Computed values

silicon, B_{i} migration, path: the lowest for long-range travel, charge -1 | HSE06 (remark: the same calculation in r2SCAN missed its lab check) | migration volume (positive if pressure raises the barrier) 5.5 Å3 | rate of change of the diffusion barrier with equibiaxial tensile strain in the (001) plane, lowest value over orientations -197 meV/% | rate of change of the diffusion barrier with equibiaxial tensile strain in the (001) plane, highest value over orientations 87 meV/% | minimum strain derivative of the migration barrier over orientations, uniaxial stress along [110] (tensile strain positive) -100 meV/% | highest change in migration barrier per unit tensile strain over all orientations, uniaxial stress along [110] 66 meV/%
monoclinic hafnia in P2_1/c, W_{i} migration, path: the lowest for long-range travel along one line, charge +2 | HSE06 (remark: a change of spin could lower the barrier; a rival form or path lies close; not checked against measurements) | migration volume (positive if pressure raises the barrier) 5.3 Å3 | dE_m/dε for in-plane biaxial strain, (001) plane (ε > 0 in tension) -214 meV/% | strain sensitivity of the diffusion (migration) barrier, ∂E_m/∂ε, uniaxial stress along [100], tension positive -11 meV/%
3C-SiC in F-43m, N migration by the vacancy mechanism, path: the lowest for long-range travel, on C's site, paired with a vacancy of C, charge +1 | r2SCAN (remark: a rival form or path lies close; not checked against measurements) | migration volume (positive if pressure raises the barrier) 1.6 Å3 | rate of change of the diffusion barrier with equibiaxial tensile strain in the (001) plane, lowest value over orientations -218 meV/% | rate of change of the diffusion barrier with equibiaxial tensile strain in the (001) plane, highest value over orientations 317 meV/% | minimum strain derivative of the migration barrier over orientations, uniaxial stress along [110] (tensile strain positive) -160 meV/% | highest change in migration barrier per unit tensile strain over all orientations, uniaxial stress along [110] 182 meV/%